crystal  case  functional  remark  result
a Si vacancy near the interface of SiO2 on the polar faces of 4H-SiC  1.3 Å into the 4H-SiC from interface 2, the C face, (000-1), of 4H-SiC against SiO2, at a site bonded to 4 C  HISS  one site in one model; the defect moves or rebonds away from this site; the same calculation in HSE06 missed its lab check  U_eff = E(q+1) + E(q−1) − 2E(q) at q = +1 1.75 eV; U_eff = E(q+1) + E(q−1) − 2E(q) at q = 0 -0.29 eV; U_eff = E(q+1) + E(q−1) − 2E(q) at q = -1 1.17 eV
low-density amorphous InGaZnO4 (mass density 5.24 g/cm³) containing an O_i defect  peroxide site, bond lengths at q = 0: O(1)–Ga 1.89 Å, O(1)–Zn 2.11 Å, O(2)–Ga 1.93 Å, O(2)–Zn 2.18 Å  DD-PBE0  a learned potential made the glass; not checked against measurements, and a related check on crystals missed; a single hole may be bound too weakly; one site in one model; a lower form of another sort isn't counted  effective U parameter (correlation energy) -1.72 eV